First-principles data

BeHgCdSe3 [Imm2] was studied in PET-OMat-S (machine-learned potential), where its volume equals 25 Å³ per atom.
TaIrSi [F-43m] was studied in HSE06, where its theoretical smallest direct gap equals 1.952 eV.
MgBi2Te4 [R-3m] ([0001], [1-100] shear strain component = +1.2%) was studied in GFN1-xTB (tight binding), where its energy relative to the unstrained cell equals 0.226 meV/atom and its shear stress equals 0.273 GPa.
NbZr3C2N2 [Cmmm] was studied in PBEsol, where its bulk modulus equals 273 GPa.
Within PBEsol, Hf2TiAg [P4/mmm] is found to have a lowest optical phonon at the zone centre (negative if imaginary) of 90.78 cm⁻¹, a resistivity from phonons at 300 K (in the basal plane) of 44.32 μΩ cm, a resistivity from phonons at 300 K (along c) of 99.32 μΩ cm, an electron-phonon coupling constant λ of 0.624 and an electrons' mean free path at 300 K of 3.324 nm.
W2Si [P-3m1] (in the unit cell of W2Al) was studied in BEEF-vdW, where its resistivity times mean free path, ρλ (in the basal plane) equals 7.209 10⁻¹⁶ Ω m² and its resistivity times mean free path, ρλ (along c) equals 5.276 10⁻¹⁶ Ω m².
SnCdHgZnS4 [Pm] was studied in GW (G0W0 from r2SCAN), where its theoretical smallest direct gap equals 2.688 eV.
ordered Sn0.75Ge0.25O2 [P-4m2] (P = 2.5 GPa) was studied in r2SCAN, where its theoretical band gap equals 1.8 eV.